Relaxed structures from a DFT study of Bi on P's site at the P core of the 90° Shockley partial in InP (F-43m)

They can include metastable forms and reference structures, such as a clean host or a free molecule. Learned potentials proposed many of the starting structures, and made any amorphous part.

The defect in the dipole's cell (BiIn288P287, charge -2), relaxed in r2SCAN:
576
Lattice="20.4103 -20.5032 0.021 22.9027 20.5032 -0.0398 0 0 16.707" pbc="T T T"
P 21.22 -17.526 0.031
In 23.614 -16.667 0.027
P 16.281 -14.098 0.034
P 23.506 -14.109 0.013
In 18.696 -13.245 0.028
P 11.417 -10.673 0.041
P 18.669 -10.681 0.016
In 13.84 -9.804 0.016
In 21.082 -9.829 0.008
P 21.122 -7.269 0.002
In 30.654 -6.509 -0.005
In 8.949 -6.37 0.029
In 16.328 -6.398 0.002
P 8.853 -3.815 0.028
In 3.966 -2.981 0.023
P 39.754 -0.441 0.002
In 1.134 0.424 0.023
In 8.194 0.403 0.043
P 36.88 2.928 0.023
In 39.283 3.836 0.014
In 17.382 3.903 -0.015
P 17.446 6.445 -0.007
P 24.603 6.416 -0.016
P 31.878 6.382 0.046
In 34.317 7.238 0.029
In 19.833 7.295 -0.017
In 27.027 7.259 -0.007
P 19.838 9.845 -0.006
P 27.054 9.823 -0.005
In 15.046 10.628 0.025
In 22.235 10.699 -0.013
In 29.474 10.68 0.012
P 29.44 13.244 -0.004
P 22.181 13.253 -0.011
In 17.362 14.101 0.013
In 24.584 14.105 -0.013
P 24.459 16.659 -0.02
In 19.607 17.511 0.003
P 37.643 -3.857 0.057
In 32.976 -3.077 0.097
P 3.558 -0.442 0.084
In 37.313 0.347 0.097
In 31.868 3.803 0.12
P 15.006 13.165 0.085
In 14.54 0.596 0.193
P 33.711 -0.768 0.683
In 12.056 0.596 1.467
P 12.749 -3.722 1.935
In 12.668 -6.3 2.04
P 29.948 -0.505 2.002
In 25.356 0.44 1.987
P 11.43 3.039 2.017
In 6.761 3.894 2.041
In 13.791 3.943 2.042
In 9.072 7.282 2.027
P 17.63 -17.514 2.132
In 20.032 -16.656 2.124
P 19.918 -14.097 2.111
P 27.09 -14.063 2.069
In 15.022 -13.282 2.124
In 22.32 -13.247 2.102
P 15.032 -10.695 2.109
P 22.281 -10.689 2.093
P 29.456 -10.682 2.067
In 31.869 -9.887 2.074
In 10.214 -9.765 2.13
In 17.457 -9.83 2.105
In 24.679 -9.828 2.087
P 31.857 -7.356 2.067
P 17.508 -7.261 2.104
P 24.704 -7.275 2.079
P 10.228 -7.177 2.115
In 19.933 -6.408 2.092
In 27.105 -6.431 2.07
P 27.188 -3.878 2.06
P 5.225 -3.815 2.123
P 20.082 -3.847 2.092
In 22.506 -2.97 2.071
In 29.585 -3.043 2.054
In 15.273 -2.93 2.058
In 36.487 -2.876 2.144
P 15.9 -0.445 2.111
P 22.914 -0.428 2.053
In 18.27 0.425 2.094
In 40.909 0.436 2.091
P 4.399 2.975 2.088
P 18.51 2.98 2.071
P 25.706 2.988 2.051
In 35.58 3.648 2.138
In 28.171 3.813 2.057
In 20.901 3.86 2.068
P 35.512 6.281 2.098
P 21.005 6.417 2.072
P 28.243 6.388 2.078
P 13.846 6.475 2.072
In 30.677 7.244 2.139
In 16.251 7.265 2.083
In 23.408 7.283 2.072
P 16.252 9.805 2.103
P 23.436 9.841 2.077
P 30.702 9.827 2.105
In 18.633 10.686 2.083
In 25.847 10.699 2.081
P 18.58 13.234 2.086
P 25.811 13.26 2.08
In 20.968 14.095 2.082
In 28.225 14.129 2.085
P 20.843 16.642 2.075
In 23.227 17.509 2.07
P 22.904 20.058 2.074
In 34.223 -6.44 2.184
P 34.149 -3.909 2.24
In 7.647 -2.916 2.154
P 36.089 -0.381 2.17
In 4.8 0.43 2.15
P 33.045 2.833 2.209
P 7.253 -0.376 2.264
In 32.34 0.323 2.464
P 12.319 -0.422 3.855
In 28.801 0.42 4.04
P 30.642 -4.068 4.117
In 26.074 -2.987 4.148
In 11.639 -2.885 4.094
P 26.408 -0.441 4.128
In 37.462 0.43 4.074
P 14.927 2.971 4.114
In 10.272 3.94 4.116
In 24.503 3.861 4.138
P 10.265 6.481 4.117
P 21.236 -17.519 4.212
In 23.633 -16.663 4.202
P 16.299 -14.082 4.206
P 23.514 -14.107 4.19
In 25.907 -13.252 4.175
In 18.712 -13.236 4.197
P 11.418 -10.686 4.207
P 18.681 -10.677 4.189
P 25.857 -10.7 4.171
In 28.256 -9.871 4.157
In 13.829 -9.774 4.185
In 21.093 -9.827 4.181
P 21.133 -7.269 4.175
P 28.247 -7.332 4.156
P 13.854 -7.187 4.161
In 30.661 -6.584 4.152
In 16.302 -6.368 4.187
In 23.538 -6.402 4.166
In 9.027 -6.236 4.205
P 37.709 -3.867 4.177
P 16.419 -3.804 4.19
P 23.667 -3.847 4.159
P 9.065 -3.631 4.212
In 3.943 -2.99 4.204
In 18.884 -2.966 4.173
P 3.568 -0.446 4.198
P 19.337 -0.434 4.227
P 39.871 -0.438 4.228
In 1.164 0.433 4.191
In 14.714 0.399 4.188
In 21.761 0.443 4.163
P 29.356 2.94 4.169
P 22.082 2.993 4.153
P 36.918 2.973 4.224
P 7.882 3.105 4.152
In 17.317 3.828 4.151
In 39.314 3.861 4.181
P 31.883 6.328 4.231
P 17.416 6.384 4.165
P 24.612 6.424 4.155
In 34.313 7.222 4.174
In 12.662 7.294 4.159
In 19.806 7.261 4.16
In 27.034 7.283 4.156
P 12.649 9.83 4.159
P 19.828 9.816 4.165
P 27.077 9.854 4.165
In 15.052 10.647 4.182
In 22.224 10.683 4.167
In 29.497 10.743 4.177
P 15.027 13.184 4.212
P 22.176 13.237 4.17
P 29.505 13.323 4.169
In 17.394 14.095 4.176
In 24.576 14.095 4.169
P 24.445 16.648 4.165
In 19.667 17.518 4.176
In 31.876 3.726 4.287
In 32.948 -3.114 4.352
In 8.369 0.588 4.392
P 32.269 -0.628 5.016
In 10.853 0.588 5.657
P 30.206 -0.633 5.908
In 27.115 -6.442 6.247
P 27.199 -3.89 6.237
In 29.603 -3.12 6.192
In 22.51 -2.975 6.247
P 36.274 -0.455 6.153
P 22.91 -0.434 6.248
In 25.31 0.467 6.222
P 11.439 3.036 6.178
P 18.485 2.977 6.246
P 25.683 3.009 6.236
In 20.889 3.849 6.237
In 13.829 3.858 6.217
In 28.131 3.86 6.219
P 13.842 6.413 6.228
P 20.999 6.41 6.249
In 16.237 7.248 6.248
In 9.074 7.281 6.217
In 23.404 7.272 6.243
P 17.638 -17.505 6.317
In 20.042 -16.65 6.306
P 19.919 -14.091 6.29
P 27.09 -14.065 6.278
In 15.075 -13.221 6.289
In 22.324 -13.244 6.28
P 15.052 -10.651 6.271
P 22.284 -10.685 6.271
P 29.457 -10.677 6.25
In 31.863 -9.865 6.27
In 10.215 -9.767 6.289
In 17.477 -9.813 6.274
In 24.683 -9.823 6.256
P 17.523 -7.253 6.262
P 24.71 -7.27 6.254
P 31.855 -7.328 6.266
P 10.227 -7.178 6.289
In 34.248 -6.498 6.317
In 19.945 -6.403 6.261
In 12.666 -6.301 6.271
P 5.204 -3.845 6.285
P 20.088 -3.849 6.25
P 12.735 -3.717 6.275
In 36.54 -3.005 6.259
In 7.614 -2.923 6.279
In 15.238 -2.913 6.3
P 7.006 -0.434 6.327
In 4.639 0.425 6.324
In 18.104 0.434 6.3
In 40.984 0.456 6.299
P 4.389 2.983 6.279
In 6.762 3.888 6.268
In 35.676 3.851 6.293
P 28.231 6.422 6.251
P 35.561 6.416 6.276
In 30.665 7.273 6.277
P 16.249 9.793 6.258
P 23.432 9.831 6.255
P 30.697 9.848 6.266
In 18.635 10.667 6.253
In 25.844 10.684 6.255
P 18.593 13.216 6.253
P 25.802 13.243 6.257
In 20.979 14.091 6.265
In 28.214 14.107 6.255
P 20.862 16.641 6.266
In 23.245 17.518 6.266
P 22.981 20.074 6.286
P 34.21 -3.956 6.379
P 15.647 -0.377 6.414
P 33.253 2.928 6.382
In 33.937 0.433 6.663
P 10.582 -0.438 8.031
In 29.086 0.433 8.117
P 26.593 -0.426 8.221
P 25.877 -10.65 8.347
In 28.282 -9.817 8.336
P 28.306 -7.265 8.338
P 13.888 -7.226 8.337
In 23.542 -6.397 8.342
In 30.712 -6.436 8.348
P 30.787 -3.874 8.319
P 16.471 -3.842 8.345
P 23.684 -3.837 8.332
In 18.912 -2.985 8.343
In 26.095 -2.958 8.313
In 11.268 -2.906 8.268
P 19.341 -0.451 8.336
In 37.374 0.39 8.254
In 21.738 0.451 8.315
P 7.939 2.979 8.333
P 22.068 2.998 8.331
P 29.397 2.979 8.275
P 15.007 3.105 8.33
In 10.298 3.891 8.277
In 17.381 3.905 8.338
In 24.49 3.871 8.324
P 10.26 6.437 8.296
P 17.445 6.446 8.34
P 24.599 6.426 8.339
In 12.661 7.247 8.314
In 19.833 7.295 8.34
In 27.024 7.266 8.346
P 12.652 9.786 8.319
In 15.052 10.612 8.347
In 22.237 10.695 8.348
In 17.397 14.044 8.342
In 19.649 17.5 8.348
P 21.24 -17.517 8.399
In 23.63 -16.653 8.388
P 16.286 -14.085 8.385
P 23.522 -14.094 8.37
In 18.703 -13.236 8.378
In 25.903 -13.198 8.351
P 11.414 -10.655 8.388
P 18.676 -10.673 8.368
In 13.841 -9.797 8.364
In 21.09 -9.822 8.359
P 21.132 -7.261 8.353
In 8.948 -6.367 8.381
In 16.327 -6.395 8.354
P 37.7 -3.914 8.351
P 8.852 -3.813 8.382
In 3.975 -2.984 8.391
P 39.78 -0.446 8.353
In 1.186 0.436 8.44
In 8.195 0.404 8.399
P 36.899 2.94 8.376
In 31.879 3.816 8.376
In 39.307 3.854 8.363
P 31.88 6.392 8.363
In 34.311 7.264 8.356
P 19.838 9.845 8.35
P 27.052 9.828 8.35
In 29.473 10.683 8.363
P 15.023 13.15 8.373
P 22.186 13.249 8.357
P 29.439 13.247 8.35
In 24.59 14.102 8.352
P 24.469 16.655 8.356
In 33.198 -3.095 8.538
P 3.594 -0.442 8.467
In 14.54 0.595 8.548
P 33.963 -0.63 9.108
In 12.057 0.594 9.821
P 35.959 -0.614 10.152
P 12.748 -3.719 10.289
P 29.991 -0.48 10.278
In 25.353 0.45 10.308
P 27.087 -14.064 10.424
P 22.285 -10.683 10.444
P 29.447 -10.691 10.419
In 31.859 -9.912 10.424
In 24.685 -9.82 10.438
P 31.839 -7.38 10.421
P 24.716 -7.265 10.428
In 19.935 -6.405 10.441
In 27.118 -6.418 10.419
In 12.668 -6.297 10.393
P 27.223 -3.86 10.399
P 20.081 -3.845 10.439
In 22.503 -2.966 10.41
In 29.63 -3.033 10.397
In 15.272 -2.928 10.413
P 22.913 -0.425 10.39
P 4.404 2.975 10.449
P 11.43 3.037 10.369
P 18.508 2.986 10.427
P 25.71 2.994 10.395
In 35.556 3.733 10.432
In 28.177 3.815 10.398
In 6.764 3.894 10.397
In 13.792 3.94 10.395
In 20.9 3.864 10.427
P 35.511 6.334 10.436
P 21.003 6.421 10.432
P 28.247 6.388 10.424
P 13.846 6.472 10.423
In 9.07 7.274 10.379
In 16.251 7.263 10.431
In 23.408 7.282 10.433
P 16.248 9.803 10.443
P 23.436 9.84 10.44
In 18.632 10.681 10.442
In 25.848 10.695 10.441
P 25.814 13.256 10.444
In 20.964 14.094 10.444
In 28.229 14.123 10.446
P 20.832 16.647 10.449
In 23.221 17.511 10.437
P 22.859 20.059 10.445
P 17.635 -17.506 10.486
In 20.041 -16.648 10.482
P 19.916 -14.092 10.464
In 15.032 -13.261 10.472
In 22.321 -13.241 10.455
P 15.035 -10.68 10.46
In 10.213 -9.759 10.482
In 17.461 -9.823 10.457
P 17.509 -7.256 10.456
P 10.228 -7.173 10.468
In 34.243 -6.611 10.509
P 5.231 -3.821 10.487
In 36.523 -3.121 10.455
In 7.652 -2.919 10.513
P 15.9 -0.442 10.467
In 4.822 0.432 10.527
In 18.269 0.43 10.453
In 40.857 0.444 10.465
P 33.031 2.963 10.506
In 30.682 7.238 10.474
P 30.705 9.822 10.451
P 18.575 13.232 10.454
P 34.205 -4.092 10.608
P 7.269 -0.379 10.626
In 32.333 0.494 10.687
P 12.321 -0.422 12.211
P 26.395 -0.441 12.439
In 28.792 0.414 12.353
P 23.505 -14.112 12.544
In 18.694 -13.252 12.55
In 25.899 -13.262 12.529
P 18.672 -10.689 12.54
P 25.842 -10.712 12.524
In 28.241 -9.893 12.513
In 13.832 -9.767 12.54
In 21.084 -9.836 12.532
P 28.22 -7.358 12.51
P 21.127 -7.277 12.523
P 13.856 -7.182 12.514
In 30.632 -6.622 12.513
In 16.305 -6.365 12.54
In 23.531 -6.407 12.511
P 30.601 -4.106 12.476
P 23.657 -3.851 12.495
P 16.422 -3.802 12.543
In 18.888 -2.965 12.524
In 26.061 -2.988 12.475
In 11.643 -2.885 12.45
P 39.56 -0.433 12.471
In 14.716 0.4 12.544
In 21.776 0.44 12.515
In 37.063 0.423 12.482
P 29.357 2.935 12.512
P 14.927 2.972 12.469
P 22.089 2.991 12.505
P 36.84 2.981 12.522
P 7.883 3.1 12.506
In 17.315 3.835 12.508
In 39.282 3.833 12.518
In 10.273 3.933 12.47
In 24.513 3.853 12.493
P 17.411 6.392 12.522
P 24.62 6.417 12.51
P 10.262 6.472 12.469
In 34.311 7.238 12.532
In 12.659 7.281 12.512
In 19.802 7.265 12.52
In 27.043 7.272 12.513
P 12.644 9.815 12.51
P 19.82 9.822 12.531
P 27.083 9.843 12.521
In 15.056 10.602 12.543
In 22.219 10.684 12.527
In 29.504 10.728 12.533
P 22.168 13.24 12.532
P 29.511 13.31 12.526
In 17.374 14.078 12.547
In 24.571 14.094 12.527
P 24.438 16.648 12.526
In 19.609 17.527 12.525
P 21.234 -17.522 12.568
In 23.631 -16.666 12.558
P 16.275 -14.104 12.555
P 11.418 -10.675 12.56
In 9.03 -6.241 12.563
P 37.66 -3.869 12.596
P 9.07 -3.636 12.569
In 3.938 -2.993 12.561
P 3.55 -0.449 12.553
P 19.348 -0.433 12.579
In 1.141 0.428 12.55
In 31.858 3.758 12.638
P 31.88 6.35 12.584
P 15.025 13.13 12.584
In 32.977 -3.36 12.689
In 8.38 0.586 12.753
Bi 32.419 -0.606 13.335
In 10.859 0.588 14.017
P 29.955 -0.663 14.337
In 29.508 -3.165 14.546
P 11.442 3.037 14.534
In 20.012 -16.67 14.649
P 19.897 -14.109 14.642
P 27.083 -14.076 14.631
In 22.304 -13.261 14.633
In 15.083 -13.213 14.648
P 22.263 -10.703 14.625
P 29.444 -10.698 14.604
P 15.055 -10.646 14.625
In 31.85 -9.893 14.622
In 17.479 -9.813 14.628
In 24.661 -9.845 14.61
P 31.832 -7.364 14.622
P 17.524 -7.253 14.614
P 24.675 -7.295 14.606
P 10.23 -7.184 14.647
In 27.077 -6.476 14.6
In 19.946 -6.405 14.612
In 12.668 -6.302 14.628
P 20.091 -3.851 14.6
P 27.117 -3.931 14.576
P 5.206 -3.85 14.635
P 12.739 -3.718 14.63
In 22.515 -2.979 14.594
In 7.615 -2.925 14.632
P 22.93 -0.44 14.597
P 36.118 -0.438 14.65
In 40.801 0.427 14.572
In 25.339 0.451 14.574
P 4.388 2.977 14.631
P 18.487 2.978 14.599
P 25.695 2.996 14.59
In 20.893 3.845 14.59
In 28.145 3.841 14.586
In 6.76 3.88 14.621
In 13.83 3.86 14.573
P 13.841 6.414 14.584
P 21.001 6.406 14.602
P 28.238 6.407 14.609
P 35.568 6.437 14.628
In 9.068 7.264 14.57
In 16.235 7.25 14.613
In 23.408 7.266 14.597
P 16.242 9.795 14.639
P 23.434 9.826 14.607
P 30.702 9.837 14.627
In 18.624 10.683 14.618
In 25.846 10.678 14.608
P 18.568 13.235 14.635
P 25.803 13.238 14.608
In 20.955 14.107 14.615
In 28.216 14.101 14.606
P 20.82 16.662 14.613
In 23.209 17.524 14.609
P 22.85 20.074 14.586
P 17.598 -17.517 14.652
In 10.219 -9.774 14.652
In 34.242 -6.58 14.705
In 36.442 -2.991 14.684
In 15.242 -2.912 14.655
P 7.005 -0.437 14.678
In 4.639 0.42 14.67
In 18.113 0.433 14.654
In 35.675 3.879 14.665
In 30.671 7.26 14.654
P 34.17 -4.067 14.778
P 15.653 -0.376 14.769
P 33.23 3.062 14.772
In 33.845 0.655 15.39
P 10.581 -0.44 16.388
In 29.06 0.411 16.535
In 11.269 -2.908 16.622
P 26.571 -0.44 16.61
In 10.299 3.892 16.633
In 25.888 -13.22 16.704
P 25.852 -10.677 16.7
In 28.256 -9.857 16.69
P 28.252 -7.317 16.69
P 13.889 -7.232 16.692
In 23.53 -6.405 16.7
P 30.631 -3.98 16.663
P 16.476 -3.844 16.699
P 23.666 -3.846 16.69
In 18.92 -2.988 16.697
In 26.076 -2.971 16.675
P 19.354 -0.455 16.688
In 21.757 0.441 16.669
P 7.94 2.978 16.686
P 22.073 2.99 16.683
P 29.391 2.961 16.654
P 15.007 3.106 16.685
In 24.497 3.858 16.678
P 10.259 6.437 16.652
In 12.66 7.25 16.671
P 12.65 9.788 16.678
